Relaxed structures from a DFT study of one Cs atom on free-standing monolayer 1T-HfS2 with two S vacancies, one in each face and as close as they can be

They can include metastable forms and reference structures, such as a clean host or a free molecule. Learned potentials proposed many of the starting structures, and made any amorphous part.

A slab (CsHf16S30, net moment 1 μB), relaxed in r2SCAN+rVV10:
47
Lattice="14.5334 0 0 -7.2667 12.5863 0 0 0 17" pbc="T T F"
S 0.819 2.574 6.015
S 4.623 2.671 6
S -4.63 12.012 6.014
S 11.73 2.593 6.115
S -0.994 5.737 6.106
S 2.713 5.749 6.07
S 9.916 5.728 6.133
S -2.798 8.86 6.106
S 0.857 8.888 6.13
S 8.108 8.867 6.116
S -0.934 12.065 6.07
S 8.165 2.617 6.195
S 6.348 5.767 6.195
S 4.502 8.949 6.229
S 2.732 12.014 6.228
Hf 2.814 1.627 7.191
Hf 13.535 1.725 7.47
Hf 0.873 4.729 7.481
Hf -0.969 7.834 7.533
Hf -6.273 10.864 7.471
Hf -2.736 10.982 7.481
Hf 6.363 1.565 7.593
Hf 9.944 1.556 7.635
Hf 4.535 4.732 7.593
Hf 11.722 4.748 7.59
Hf 2.642 7.784 7.559
Hf 6.317 7.837 7.635
Hf 9.971 7.781 7.591
Hf 0.793 10.987 7.559
Hf 8.144 4.704 7.678
Hf 4.269 10.859 7.811
S 4.366 0.534 8.885
S 11.933 0.487 8.944
S 2.644 3.518 8.884
S 6.386 10.095 8.943
S -0.88 3.583 9.012
S -2.745 6.808 9.05
S 0.84 6.752 8.984
S -1.002 9.941 8.984
S -4.606 10.036 9.012
S 8.113 0.491 9.058
S 6.291 3.635 9.075
S 9.982 3.642 9.083
S 4.479 6.784 9.058
S 8.143 6.827 9.083
S 2.569 9.877 9.162
Cs 1.389 0.805 11
